r2SCAN+rVV10 run on Co(CO)3(NO) adsorbed on the α-cristobalite SiO2 (101) surface (4.9 single silanols nm⁻²), molecular adsorption, coverage 0.61 nm⁻² finished: net Bader charge on the adsorbate = 0.00 e, vacuum level shift on adsorption = -0.04 eV
r2SCAN+rVV10 run on adsorbed N2H4 on β-Si3N4(0001) terminated with 6.0 F plus 6.0 NH per nm², molecular adsorption, coverage 0.67 nm⁻² finished: net Bader charge on the adsorbate = 0.07 e, vacuum level shift on adsorption = -0.52 eV